Calculated properties

With SevenNet-0 (machine-learned potential), we obtain for trigonal InGaAlAs3 (P3m1) (remark: without LO-TO splitting) a highest optical phonon frequency at Γ of 288 1/cm.

Calculations on trigonal Li2InScO4 (P-3m1) with DFT (PBEsol) yield a density of 3.813 g/cm3, an average distance from each atom to its closest neighbor of 1.868 angstrom, a lattice constant a of 3.233 angstrom, a c-axis length of 11.43 angstrom and a mean Li-site bond distance (CN = 2) of 1.771 angstrom.

With PBE+D2, we obtain for hexagonal Pd6GeSi2 (P-6) (remark: doubtful: the k-mesh, or the interpolation on it, may be too coarse) a DOS within ~0.2 eV of EF of 0.223 states/eV per atom.

Calculations on rhombohedral ordered CuCl0.5Br0.5 (R-3m) with DFT-LDA yield a Voigt–Reuss–Hill shear modulus of 15.33 GPa, an E_VRH of 43.28 GPa, an elastic stiffness constant C11 of 104.4 GPa, an elastic stiffness constant C12 of 72.36 GPa and an elastic stiffness constant C13 of 71.66 GPa.

With optB88-vdW, we obtain for a 2D form of GeSc2Te4 (remark: doubtful) an ionization energy of 5.42 eV.

With DFT (PBE), we obtain for monoclinic WMo4As4P (Cm) ((001) in-plane biaxial strain of +2.4%, no out-of-plane cell relaxation) a DOS within ~0.2 eV of EF of 0.478 states/eV per atom.

With rev-vdW-DF2, we obtain for CdSnS2 (P4mm) (remark: doubtful) a DOS within ~0.2 eV of EF of 0.131 states/eV per atom.

Calculations on ZrSSe (C2/m) with r²SCAN+D3(BJ) yield a density of 4.609 g/cm3, an average distance from each atom to its closest neighbor of 2.604 angstrom, a lattice constant a of 13.65 angstrom, a lattice parameter b of 3.725 angstrom, a c-axis length of 6.451 angstrom and a β angle of the conventional unit cell of 117.3 °.